HSE06 at r²SCAN's lattice run on quartz (SiO₂) [P3₂21, No. 154], complex formed by Na in an interstitial position and B incorporated on the Si sublattice (Naᵢ–B_Si), charge +1, C1 symmetry finished: mean distance from B to 3 O neighbours (for the defect's B) = 1.364 Å